r2SCAN+rVV10 gives monolayer MoTe2 on RuO2(110) a rigid work of separation of 0.523 J/m², a height of the monolayer above the substrate surface of 2.33 Å, a WF of the contact of 5.47 eV and a change in E_vac after adding the 2D layer of -0.729 eV.

r2SCAN+rVV10 with HSE06 band edges predicts that rhombohedral boron subphosphide (01-12)/orthorhombic AlInN2(100) [wurtzite (11-20)] has an E_v(B6P) - E_v(AlInN2) of 0.974 eV and an E_c(B6P) - E_c(AlInN2) of 1.66 eV.

r2SCAN+rVV10 with HSE06 band edges predicts that Fm-3m K2Te(111) on Fd-3m Si(111) has an E_v(K2Te) - E_v(Si) of -0.798 eV and an E_c(K2Te) - E_c(Si) of 0.867 eV.

r2SCAN+rVV10 gives the orthorhombic rubidium tetrachlorozincate (001)/cubic sodium fluoride (100) interface an interfacial work of separation of 0.216 J/m², a shortest nearest-neighbor distance across the interface of 2.89 Å and an interface dipole (ID) of 0.868 eV.

r2SCAN+rVV10 gives the cubic cadmium telluride (110)/tetragonal BST50(100) [perovskite (110)] interface an interfacial work of separation of 0.568 J/m², a shortest nearest-neighbor distance across the interface of 2.22 Å and an interface dipole (ID) of 0.715 eV.

r2SCAN+rVV10 with HSE06 band edges predicts that single-layer gallium(II) sulfide in contact with ruthenium aluminide (110) (remark: this method failed a lab check: a barrier's change between two contacts, against spectra) has an electron injection barrier of 0.879 eV and a hole injection barrier of 2.40 eV.

r2SCAN+rVV10 gives the tetragonal Ba4As2O(101)/trigonal magnesium antimonide (0001) interface an interfacial work of separation of 1.02 J/m², a shortest nearest-neighbor distance across the interface of 1.91 Å and an interface dipole (ID) of -1.25 eV.

r2SCAN+rVV10 gives the orthorhombic molybdenum diphosphide (010)/fcc copper(100) interface, fit 4 an interfacial work of separation of 2.10 J/m², a shortest nearest-neighbor distance across the interface of 2.14 Å and a work function difference (MoP2 minus Cu) of 0.427 eV.

HSE06 with spin–orbit coupling predicts that InGaP (In fraction 0.5)/In0.5Al0.25Ga0.25P, pseudomorphic on GaAs(001) has an E_c(In0.5Al0.25Ga0.25P) - E_c(In0.5Ga0.5P) of 0.139 eV, an E_v(In0.5Ga0.5P) - E_v(In0.5Al0.25Ga0.25P) of 0.122 eV, a theoretical E_g(In0.5Ga0.5P) of 1.94 eV and a theoretical E_g(In0.5Al0.25Ga0.25P) of 2.20 eV.

r2SCAN gives a Nb3V/alumina gate stack (remark: a learned potential made the glass) a work function of the metal surface exposed by separating the interface of 3.87 eV and an unrelaxed work of adhesion of 2.97 J/m².

r2SCAN+rVV10 gives the antifluorite diiridium phosphide (100)/tetragonal Sr3Ti2O7(001) interface a shortest nearest-neighbor distance across the interface of 1.63 Å and an interface dipole (ID) of 3.52 eV.

r2SCAN+rVV10 with HSE06 band edges gives Fm-3m PbTe(110) on Pnma Sb2S3(100) an E_v(PbTe) - E_v(Sb2S3) of 1.05 eV and an E_c(PbTe) - E_c(Sb2S3) of -0.352 eV.

r2SCAN+rVV10 predicts that the face-centered cubic platinum(111)/orthorhombic BiTi8O7(010) interface, fit 2 has an interfacial work of separation of 3.74 J/m², a shortest nearest-neighbor distance across the interface of 2.44 Å and a work function difference (Pt minus BiTi8O7) of 2.69 eV.

r2SCAN+rVV10 with HSE06 band edges predicts that I4/mmm MoSi2(110) on I41/a SrZnF4(112), fit 3 (remark: this method failed a lab check: a barrier's change between two metals on one substrate) has an electron injection barrier of 2.36 eV and a hole injection barrier of 5.29 eV.

HSE06 with spin–orbit coupling predicts that Al0.8125Ga0.1875As0.25Sb0.75/InAsSb (Sb fraction 0.25), pseudomorphic on GaSb(001) has an E_c(InAs0.75Sb0.25) - E_c(Al0.8125Ga0.1875As0.25Sb0.75) of -1.18 eV, an E_v(Al0.8125Ga0.1875As0.25Sb0.75) - E_v(InAs0.75Sb0.25) of -0.0865 eV, a theoretical E_g(Al0.8125Ga0.1875As0.25Sb0.75) of 1.32 eV and a theoretical E_g(InAs0.75Sb0.25) of 0.0587 eV.

r2SCAN+rVV10 with HSE06 band edges predicts that R-3c Cr2O3(10-11) on Fm-3m BaTe(100) has an E_v(Cr2O3) - E_v(BaTe) of -1.72 eV and an E_c(Cr2O3) - E_c(BaTe) of 0.785 eV.

a dielectric-dependent hybrid with spin–orbit coupling predicts that β-Ga2O3/β-Al1.25In0.25Ga0.5O3, pseudomorphic on β-Ga2O3(001) (remark: this method failed a lab check: barrier for holes) has an E_v(β-Ga2O3) - E_v(β-Al1.25In0.25Ga0.5O3) of 0.231 eV.

r2SCAN+rVV10 predicts that I4/mcm KN3(001) on Fm-3m PbS(100) has an interfacial work of separation of 0.329 J/m², a shortest nearest-neighbor distance across the interface of 2.90 Å and an interface dipole (ID) of -0.339 eV.

r2SCAN+rVV10 predicts that the rhombohedral diyttrium carbide (10-14)/cubic calcium fluoride (110) interface (remark: this method failed a lab check: work of separation) has an interfacial work of separation of 1.18 J/m².

r2SCAN+rVV10 with HSE06 band edges gives orthorhombic perovskite yttrium scandate (100)/orthorhombic indium monosulfide (100) an E_v(YScO3) - E_v(InS) of -1.06 eV and an E_c(YScO3) - E_c(InS) of 3.36 eV.

r2SCAN+rVV10 gives the anti-ThCr2Si2-type Gd2BiO2(001)/rhombohedral Zr3O(10-11) interface an interfacial work of separation of 2.76 J/m², a shortest nearest-neighbor distance across the interface of 2.92 Å and a work function difference (Gd2BiO2 minus Zr3O) of 1.78 eV.

r2SCAN predicts that La0.5Ta0.5O1.71N0.19 on a 4H-SiC substrate (remark: a learned potential made the glass) has a mass density of the insulator of 6.93 g/cm3 and an electronic contribution to the insulator's dielectric constant of 4.23.

r2SCAN with HSE06 band edges gives Ga2AsP(001) with an yttrium arsenide overlayer (remark: this method failed a lab check: a barrier's change between two contacts on one III–V crystal; this method failed a lab check: a barrier's change between two nitrides or other such compounds on Si or Ge) an electron injection barrier of 1.53 eV and a hole injection barrier of 0.278 eV.

r2SCAN predicts that GaTi3N2 (P63/mmc) has a weight gain in the first step of aluminum uptake of 44.7 %.

r2SCAN+rVV10 gives the cubic V3Sn(100)/face-centered cubic gold(111) interface an interfacial work of separation of 2.86 J/m², a shortest nearest-neighbor distance across the interface of 2.49 Å and a work function difference (V3Sn minus Au) of -1.56 eV.

r2SCAN+rVV10 gives the cubic antiperovskite Na3OCl(110)/trigonal bismuth phosphate (10-10) interface a shortest nearest-neighbor distance across the interface of 2.01 Å.

r2SCAN+rVV10 predicts that a PtSeTe/bismuth oxybromide van der Waals heterostructure (remark: unreliable, as it has next to no gap) has an E_b of 12.2 meV Å⁻², a vdW gap width of 3.70 Å and an interfacial dipole shift of 0.0106 eV.

r2SCAN+rVV10 predicts that the trigonal tin disulfide (0001)/silica(101) [P41212] interface has a shortest nearest-neighbor distance across the interface of 2.01 Å and an interface dipole (ID) of -1.99 eV.

r2SCAN+rVV10 with HSE06 band edges predicts that a MoSeTe/gallium(II) sulfide van der Waals heterostructure has an E_c(MoSeTe) - E_c(GaS) of 0.119 eV.

HSE06 with spin–orbit coupling predicts that Hg0.0625Mg0.9375S0.375Se0.625/Hg0.125Zn0.25Cd0.625S0.875Te0.125 on MgSe0.875Te0.125(001) has an E_c(Hg0.125Zn0.25Cd0.625S0.875Te0.125) - E_c(Hg0.0625Mg0.9375S0.375Se0.625) of -0.852 eV, an E_v(Hg0.0625Mg0.9375S0.375Se0.625) - E_v(Hg0.125Zn0.25Cd0.625S0.875Te0.125) of -0.721 eV, a theoretical E_g(Hg0.0625Mg0.9375S0.375Se0.625) of 3.06 eV and a theoretical E_g(Hg0.125Zn0.25Cd0.625S0.875Te0.125) of 1.49 eV.

r2SCAN+rVV10 predicts that the orthorhombic AlGaN2(010) [wurtzite (10-10)]/rhombohedral aluminum fluoride (01-12) interface has an interfacial work of separation of 0.926 J/m², a shortest nearest-neighbor distance across the interface of 1.90 Å and an interface dipole (ID) of -2.42 eV.

r2SCAN+rVV10 gives the cubic titanium nitride (100)/tetragonal praseodymium oxychloride (001) interface a shortest nearest-neighbor distance across the interface of 2.72 Å and an interface dipole (ID) of -0.212 eV.